At the transition-state theory with Eckart tunneling on CCSD(T)//ωB97X-D3(BJ) level, the exchange reaction MoO<sub>2</sub>Br<sub>2</sub>(g) + GeH<sub>4</sub>(g) → MoH(O)<sub>2</sub>Br(g) + GeH<sub>3</sub>Br(g) (remark: not checked against measurements; its basis overbinds saddles with such heavy atoms, so the barrier is probably too low) shows a common logarithm of the high-pressure limiting rate coefficient in cm³ molecule⁻¹ s⁻¹ at 100 °C of -30.5, a common logarithm of the high-pressure limiting rate coefficient in cm³ molecule⁻¹ s⁻¹ at 200 °C of -26.8, a common logarithm of the high-pressure limiting rate coefficient in cm³ molecule⁻¹ s⁻¹ at 300 °C of -24.4 and a common logarithm of the high-pressure limiting rate coefficient in cm³ molecule⁻¹ s⁻¹ at 400 °C of -22.7.

At the HSE06 level, B on Ga's site next to Mg on Ga's site in wurtzite GaN (space group P63mc) (charge 0, spin 1/2, about C1 symmetry, nucleus: Mg with 4 N at 2.03 to 2.13 Å, part of the defect, 3.81 Å from the atom with the most spin) shows a C<sub>Q</sub>(²⁵Mg) of 4.76 MHz, a η of 0.47 and an atomic spin population (Voronoi partitioning) of 0.000 electrons.

According to PBEsol ΔSCF on r2SCAN+rVV10 geometries, an S atom (in F3S; bonded to 3 F, and to O of the surface) of reacted SF4 (split into F3S (on O and Zr) and F (on Zr)) on clean monoclinic ZrO<sub>2</sub>(-111) surface (adsorption density 0.75 nm⁻²) (remark: not checked against measurements; other products may be lower; less sure, as electrons probably drifted into a level that the hole pulls down) has a XPS chemical shift of S 2p3/2 vs. S bonded to 4 F in SF<sub>4</sub>(g) of -2.96 eV.

At the LAK on r2SCAN geometries level, an O atom (bonded to 1 In and 2 Ga; 2.67 Å from the defect) at interstitial H (charge -1; as H on metal; nearest metals In at 1.8 Å, In at 2.0 Å, Ga at 2.8 Å, Ga at 2.8 Å and In at 3.2 Å) in a-In-Ga-O (cation ratio In:Ga = 1:5) (remark: such values missed their lab check; a learned potential made the glass; usually not the lowest form at this charge; includes a lasting rearrangement of the glass) shows a C_Q (e²qQ/h) of ¹⁷O of 3.33 MHz.